r2SCAN+rVV10 gives C8H7BrO2Ru (space group P-1, no. 2) an avg. Bader charge (Ru) of 0.89 e, an avg. Bader charge (H) of 0.09 e, an avg. Bader charge (C) of 0.18 e, an avg. Bader charge (O) of -1.20 e and an avg. Bader charge (Br) of -0.53 e. r2SCAN+rVV10 predicts that Ag2VSe4 (space group P-42m, no. 111) has an avg. Bader charge (Ag) of 0.29 e, an avg. Bader charge (V) of 1.40 e and an avg. Bader charge (Se) of -0.49 e. r²SCAN gives Eu3Ta2N6 (space group I4/mmm, no. 139) an avg. Bader charge (Eu) of 1.71 e, an avg. Bader charge (Ta) of 2.45 e and an avg. Bader charge (N) of -1.67 e. r2SCAN+U+rVV10 predicts that Cs2AgNiCl6 (space group I4/mmm, no. 139) has an avg. Bader charge (Cs) of 0.87 e, an avg. Bader charge (Ag) of 0.83 e, an avg. Bader charge (Ni) of 1.17 e and an avg. Bader charge (Cl) of -0.62 e. r2SCAN+rVV10 predicts that CeOAt (space group P4/nmm, no. 129) has an avg. Bader charge (Ce) of 2.00 e, an avg. Bader charge (O) of -1.34 e and an avg. Bader charge (At) of -0.66 e. r²SCAN predicts that ScHfZr (space group I4mm) has an avg. Bader charge (Sc) of 1.04 e, an avg. Bader charge (Hf) of -0.81 e and an avg. Bader charge (Zr) of -0.24 e. r2SCAN+rVV10 predicts that C8H9NOS (space group P-1, no. 2) has an avg. Bader charge (C) of 0.19 e, an avg. Bader charge (H) of 0.11 e, an avg. Bader charge (O) of -1.16 e, an avg. Bader charge (N) of -1.33 e and an avg. Bader charge (S) of -0.03 e. r²SCAN predicts that MgTiIn (space group Pmmn, no. 59) has an avg. Bader charge (Mg) of 1.17 e, an avg. Bader charge (Ti) of 0.56 e and an avg. Bader charge (In) of -1.74 e. r²SCAN predicts that PdPt2Bi2 (space group R-3m, no. 166) has an avg. Bader charge (Pd) of -0.30 e, an avg. Bader charge (Pt) of -0.54 e and an avg. Bader charge (Bi) of 0.69 e. r²SCAN gives Ru2GaGe (space group P4/mmm, no. 123) an avg. Bader charge (Ru) of -0.49 e, an avg. Bader charge (Ga) of 0.62 e and an avg. Bader charge (Ge) of 0.35 e. r2SCAN+rVV10 predicts that ZnPd(NH3)4(C2O4)2·4H2O (space group I222, no. 23) has an avg. Bader charge (N) of -1.12 e, an avg. Bader charge (H) of 0.53 e, an avg. Bader charge (Zn) of 1.44 e, an avg. Bader charge (Pd) of 0.75 e, an avg. Bader charge (C) of 1.74 e and an avg. Bader charge (O) of -1.28 e. r²SCAN predicts that In2WO6 (space group Pnnm) has an avg. Bader charge (In) of 2.05 e, an avg. Bader charge (W) of 3.18 e and an avg. Bader charge (O) of -1.21 e. r²SCAN predicts that Ag6Zn6Ga (space group P6/mmm, no. 191) has an avg. Bader charge (Ag) of -0.19 e, an avg. Bader charge (Zn) of 0.15 e and an avg. Bader charge (Ga) of 0.24 e. r²SCAN gives Ni9Al2Sb (space group P4/mmm, no. 123) an avg. Bader charge (Ni) of -0.49 e, an avg. Bader charge (Al) of 2.02 e and an avg. Bader charge (Sb) of 0.37 e. r²SCAN gives Mg4Rh2SnGe (space group P-6m2, no. 187) an avg. Bader charge (Mg) of 1.52 e, an avg. Bader charge (Rh) of -2.53 e, an avg. Bader charge (Sn) of -0.38 e and an avg. Bader charge (Ge) of -0.64 e. r2SCAN+U predicts that Cu2Ru3O8 (space group C2/m, no. 12) has an avg. Bader charge (Cu) of 1.18 e, an avg. Bader charge (Ru) of 1.80 e and an avg. Bader charge (O) of -0.97 e.